SnPd₂Cu in P4/mmm
functional: mBEEF
density of states N(E) averaged over approximately E_F ± 0.4 eV: 0.366 states/eV per atom

Sn₄AuIr in P4/mmm
functional: PBEsol
density of states N(E) averaged over approximately E_F ± 0.4 eV: 0.429 states/eV per atom

BeSrBaAs₂ in Cm
functional: r2SCAN+SOC
density of states N(E) averaged over approximately E_F ± 0.4 eV: 0.087 states/eV per atom
energy of mixing ΔE_mix (reference states: Sr₂BeAs₂ and Ba₂BeAs₂, both in space group Cmc21): 10.55 meV per atom

PbAg₂STe₂ in Cmc2₁, on the lattice of Ag2GeSTe2
functional: PBEsol
density of states N(E) averaged over approximately E_F ± 0.4 eV: 0.450 states/eV per atom

Ir₆TiHfSc₄ in C2/m, +1% biaxial strain in the (100) plane
functional: LDA
density of states N(E) averaged over approximately E_F ± 0.4 eV: 0.510 states/eV per atom

Pb₂GeSi₉ in P3m1
functional: HSE12
density of states N(E) averaged over approximately E_F ± 0.4 eV: 0.101 states/eV per atom

CoPb2 in I4/mcm
functional: PBEsol
density of states N(E) averaged over approximately E_F ± 0.4 eV: 0.910 states/eV per atom
G_H: 36.66 GPa
aggregate Young's modulus Y (VRH): 96.72 GPa
C11: 160.4 GPa
C12: 50.97 GPa
C13: 57.98 GPa

SnCuRh₂ in I4/mmm
functional: r2SCAN+SOC
density of states N(E) averaged over approximately E_F ± 0.4 eV: 0.447 states/eV per atom

In₃Au₆Nb₂Ta in Cmmm
functional: BEEF-vdW
density of states N(E) averaged over approximately E_F ± 0.4 eV: 0.510 states/eV per atom

Nb11Os in Immm, at 3 GPa
functional: optPBE-vdW
density of states N(E) averaged over approximately E_F ± 0.4 eV: 1.121 states/eV per atom

MnIr in Pmma
functional: WC
density of states N(E) averaged over approximately E_F ± 0.4 eV: 0.779 states/eV per atom
maximum spin magnetic moment on a single atom: 1.569 Bohr magnetons

PbSnCd₂Ge₂P₂As₂ in P1
functional: r2SCAN+SOC
density of states N(E) averaged over approximately E_F ± 0.4 eV: 0.091 states/eV per atom
energy of mixing ΔE_mix (reference states: CdSnGePAs and CdPbGePAs, both in space group P1): 2.825 meV per atom